- In$_{4}$PN$_{3}$ (space group P-43m): LDA Vickers hardness predicted by an empirical model 6.627 GPa, longitudinal sound velocity v$_{l}$ (polycrystalline) 5.246 km s⁻¹, transverse sound velocity v$_{t}$ of the polycrystalline aggregate 2.613 km s⁻¹, θ$_{D}$ from elastic constants 338.2 K
- zinc blende GaSb (space group F-43m): GGA-PBE Vickers hardness predicted by an empirical model 4.382 GPa, longitudinal sound velocity v$_{l}$ (polycrystalline) 3.989 km s⁻¹, transverse sound velocity v$_{t}$ of the polycrystalline aggregate 2.340 km s⁻¹, θ$_{D}$ from elastic constants 248.6 K; vs expt.: microindentation hardness 4.48 GPa, longitudinal speed of sound 4.26 km/s (298 K), transverse speed of sound 2.52 km/s, Debye temperature 265 K (bulk value)
- alpha-Ge: GGA-PBE Vickers hardness predicted by an empirical model 6.678 GPa, longitudinal sound velocity v$_{l}$ (polycrystalline) 4.843 km s⁻¹, transverse sound velocity v$_{t}$ of the polycrystalline aggregate 2.958 km s⁻¹, θ$_{D}$ from elastic constants 337.8 K; vs expt.: microindentation hardness 800 kgf/mm² (single crystal), longitudinal speed of sound 5400 m/s (low frequency), transverse speed of sound 3.26 km/s, Debye temperature 366 K (cubic, 300 K)
- InAs (space group Pa-3): PET-OMat-S (machine-learned potential) Vickers hardness predicted by an empirical model 3.673 GPa, longitudinal sound velocity v$_{l}$ (polycrystalline) 3.666 km s⁻¹, transverse sound velocity v$_{t}$ of the polycrystalline aggregate 2.040 km s⁻¹, θ$_{D}$ from elastic constants 225.6 K; vs expt.: InAs (F-43m): Knoop hardness 380 kgf/mm² (25 g load, orientation-dependent), longitudinal speed of sound 4.35 km/s, transverse speed of sound 2.35 km/s, Debye temperature 262 K
- zinc blende InSb (space group F-43m): GGA-PBE Vickers hardness predicted by an empirical model 2.940 GPa, longitudinal sound velocity v$_{l}$ (polycrystalline) 3.411 km s⁻¹, transverse sound velocity v$_{t}$ of the polycrystalline aggregate 1.902 km s⁻¹, θ$_{D}$ from elastic constants 190.1 K; vs expt.: microindentation hardness 225 kgf/mm², or 2.21 GPa, longitudinal speed of sound 3.59 km/s (293 K), transverse speed of sound 1.91 km/s (293 K), Debye temperature 200 K (zincblende, from elastic constants)
- zinc blende GaAs: GGA-PBE Vickers hardness predicted by an empirical model 6.119 GPa, longitudinal sound velocity v$_{l}$ (polycrystalline) 4.763 km s⁻¹, transverse sound velocity v$_{t}$ of the polycrystalline aggregate 2.832 km s⁻¹, θ$_{D}$ from elastic constants 324.7 K; vs expt.: Knoop hardness 750 kgf/mm² (50 g load), longitudinal speed of sound 5.09 km/s (298 K), transverse speed of sound 3.35 km/s (300 K), Debye temperature 344 K (cubic)
- α-Sn (space group Fd-3m): r²SCAN Vickers hardness predicted by an empirical model 3.846 GPa, longitudinal sound velocity v$_{l}$ (polycrystalline) 3.730 km s⁻¹, transverse sound velocity v$_{t}$ of the polycrystalline aggregate 2.138 km s⁻¹, θ$_{D}$ from elastic constants 215.4 K; vs expt.: Debye temperature 210 K (gray); Sn (I41/amd): Vickers hardness 0.069 GPa (microhardness), longitudinal speed of sound 3320 m/s, or 3.32 km/s (298 K, rolled), transverse speed of sound 1.67 km/s (293 K, isotropic solid)